Compound	System	Functional	Remark	Result
Si vacancy near the interface of HfO2/SiO2 on (001)-oriented Si	1.7 Å into the Si from interface 1, the upper (001) face of Si against SiO2, at a site bonded to 4 Si	HISS	one site in one model; a nearby site is lower; a lower state of another sort isn't counted; the defect moves or rebonds away from this site; includes a wider rearrangement of the stack; the same calculation in HSE06 missed its lab check	Fermi energy relative to the Si VBM at which charge states +2 and +1 are equally stable 0.00 eV; Fermi energy relative to the Si VBM at which charge states +1 and 0 are equally stable 0.73 eV
O vacancy with added 2 H near the interface of SiO2 on Si(001) (model 3)	5.6 Å into the amorphous SiO2 from interface 1	TASK	one site in one model; one charge is only metastable; the passivant doesn't stay bonded at the defect; includes a wider rearrangement of the stack; its rebonding leaves an atom further out short of a bond; the defect moves or rebonds away from this site; its depth differs with its charge; the same calculation in HSE06 missed its lab check	Fermi energy relative to the Si VBM at which charge states +3 and +2 are equally stable -4.10 eV